DFT results

compound  symmetry  case  theory  remark  result
half-Heusler TaRhSn  -  (1 0 0) facet, terminated by half a layer of Rh over TaSn, from the bulk band edges  DFT (r2SCAN)  -  conduction band minimum below the vacuum level 3.63 eV
YFeCoB2  I-4m2  (001) surface, ending in half a plane of Y over B  DFT (r2SCAN)  -  outward displacement of the outermost Y atoms relative to the slab centre -0.36 Å
orthorhombic ZnBeTe<sub>2</sub>  Pmn2<sub>1</sub>  Li on the Be site (Li<sub>Be</sub>), in the growth that favours it most  r2SCAN+rVV10 with HSE06 band edges  -  formation energy at the VBM for charge state 0 0.77 eV; formation energy at the VBM for charge state -1 0.83 eV
YAB (YAB)  R32  B-on-Al antisite (B<sub>Al</sub>)  hybrid DFT (HSE06)  -  E(0/-1) - E<sub>VBM</sub> 6.36 eV; E<sub>CBM</sub> - E(0/-1) 1.01 eV; E(-1/-2) - E<sub>VBM</sub> 6.47 eV; E<sub>CBM</sub> - E(-1/-2) 0.89 eV
tetragonal strontium gallium tantalate (Sr<sub>2</sub>GaTaO<sub>6</sub>)  I4/m  self-trapped hole (STH)  DFT (r2SCAN)  -  energy gain of the trapped state over the delocalized state 0.38 eV; energy level above the valence band maximum 1.46 eV; strain energy of the distorted lattice 1.08 eV; migration barrier 0.21 eV
monoclinic ordered Ba<sub>0.2</sub>Sr<sub>0.8</sub>O  C2/m  (1 0 1) facet, terminated by BaSr<sub>4</sub>O<sub>5</sub> over BaSr<sub>4</sub>O<sub>5</sub>, from the bulk band edges  hybrid DFT (HSE06)  -  conduction band minimum below the vacuum level 0.10 eV
tetragonal Al<sub>2</sub>MoO<sub>6</sub>  P4<sub>2</sub>/mnm  Mo-on-Al antisite (Mo<sub>Al</sub>)  r2SCAN with HSE06 band edges  further charges may be stable; Its formation energy is below zero at every Fermi level, so either the crystal takes up this defect in bulk, or a competing phase that would limit it isn't listed  zero-phonon transition energy for hole capture by the q = +2 defect 1.27 eV; lattice relaxation energy for hole capture by the +2 charge state 0.91 eV; average vibrational quantum for hole capture by a center of charge +2 75 meV; lower bound on the HR factor for hole capture at charge +2 12.1; classical barrier for nonradiative hole capture in charge state +2 0.04 eV
orthorhombic Co<sub>2</sub>Ni  Cmcm  (1 1 0) facet, terminated by CoNi over 2 Co  DFT (r2SCAN)  -  work function Φ 4.49 eV
anatase titanium dioxide  -  Mg on the Ti site neighboring an O monovacancy (Mg<sub>Ti</sub>–V<sub>O</sub>)  hybrid DFT (HSE06)  Mg_Ti–v_O(+2) is lower with its parts further apart; the host may rearrange around Mg_Ti–v_O(+2)  E(+2/0) - E<sub>VBM</sub> 1.03 eV; E<sub>CBM</sub> - E(+2/0) 2.62 eV
BaAgSF  P4/nmm  S on F's site  r2SCAN with HSE06 band edges  further charges may be stable  unpaired-spin count for q = 0 1; unpaired-spin count for q = -1 0.00
orthorhombic palladium phosphide sulfide (PdPS)  Pbcn  -  r2SCAN+rVV10  -  exfoliation energy per unit area 28.8 meV Å⁻²; per-atom exfoliation energy 78 meV/atom; monolayer E<sub>vac</sub> − E<sub>VBM</sub> 5.98 eV; χ (monolayer) 4.57 eV
rutile SnO2  P42/mnm  In on Sn's site next to interstitial H  hybrid DFT (HSE06)  -  complex binding energy (In<sub>Sn</sub><sup>0</sup> + H<sub>i</sub><sup>+1</sup> -> (In<sub>Sn</sub>-H<sub>i</sub>)<sup>+1</sup>, energy cost of separating the pair) 0.35 eV; complex binding energy (In<sub>Sn</sub><sup>-1</sup> + H<sub>i</sub><sup>+1</sup> -> (In<sub>Sn</sub>-H<sub>i</sub>)<sup>0</sup>, energy cost of separating the pair) 0.63 eV